SrLaCu2Sn12 (space group I4/mmm) by AM05 -> density of states N(E) averaged over approximately E_F ± 0.4 eV 0.487 states/eV per atom
U3ReO12 (space group Im-3m, No. 229) by HSE06 (remark: doubtful) -> density of states N(E) averaged over approximately E_F ± 0.4 eV 0.214 states/eV per atom, spin polarization near the Fermi level 84.59 %
AuCu3-type UPb3 by r2SCAN -> density of states N(E) averaged over approximately E_F ± 0.4 eV 1.441 states/eV per atom, maximum spin magnetic moment on a single atom 2.812 Bohr magnetons [experimental value: ordered moment = 1.7 μB (AuCu3 type, for U, neutron diffraction or Mössbauer)]
UAsSb (space group P4/nmm, No. 129) by PBEsol -> density of states N(E) averaged over approximately E_F ± 0.4 eV 1.917 states/eV per atom, maximum spin magnetic moment on a single atom 1.724 Bohr magnetons